Calculated properties

gas-phase dissociative electron attachment e⁻ + VH(NHMe)3 → VH(NHMe)2 + NHMe⁻ / PBE0-D3(BJ)//ωB97X-D3(BJ) (remark: not checked against measurements) / reaction threshold energy from thermochemistry at 0 K: 2.75 eV
gas-phase ion-pair formation e⁻ + SiCl3(NMe2) → SiCl3⁻ + NMe2⁺ (rearranged) + e⁻ / ωB97M-V//ωB97X-D3(BJ) (remark: not checked against measurements) / reaction threshold energy from thermochemistry at 0 K: 6.94 eV
gas-phase dissociative ionization e⁻ + ScEt2(NH2) → ScEt2⁺ (rearranged) + NH2 + 2 e⁻ / r²SCAN-D4//ωB97X-D3(BJ) (remark: not checked against measurements) / reaction threshold energy from thermochemistry at 0 K: 9.49 eV
gas-phase dissociative electron attachment e⁻ + SeCl(OSiMe3) → SeCl + OSiMe3⁻ / PBE0-D3(BJ)//ωB97X-D3(BJ) (remark: not checked against measurements) / reaction threshold energy from thermochemistry at 0 K: 0.02 eV
gas-phase electron-impact dissociative ionization e + BH₂(NiPr₂) → BH₂⁺ + NiPr₂ + 2e / CCSD(T)//ωB97X-D3(BJ) (remark: not checked against measurements) / reaction threshold energy from thermochemistry at 0 K: 13.80 eV
gas-phase dissociative electron attachment e⁻ + SiCpF3 → SiCpF2⁻ + F / PBE0-D3(BJ)//ωB97X-D3(BJ) (remark: not checked against measurements) / reaction threshold energy from thermochemistry at 0 K: 4.57 eV
gas-phase DEA channel NbF₅(py) + e⁻ → F⁻ + NbF₄(py), py: pyridine / PBE0-D3(BJ)//ωB97X-D3(BJ) (remark: not checked against measurements) / reaction threshold energy from thermochemistry at 0 K: 2.03 eV
gas-phase dissociative electron attachment e⁻ + TaCl4(Me-amd) → TaCl3(Me-amd) + Cl⁻, Me-amd: N,N'-dimethylacetamidinato / r²SCAN-D4//ωB97X-D3(BJ) (remark: not checked against measurements) / reaction threshold energy from thermochemistry at 0 K: 0.49 eV